Computed values

At the BLYP level, neutral Ta on the Ir site (Ta_Ir) in TaIrSi [#62] (24-atom cell, from the pure elements) (remark: doubtful: it includes the strain energy of another functional's geometry) shows a formation enthalpy of 2.45 eV.

According to DFT (LDA), a neutral Cd vacancy defect (Vac_Cd) (next to 3 S and 1 Te) in Mg3Cd3S4Te2 [#156] (48-atom cell, from the pure elements) has a formation enthalpy of 2.47 eV.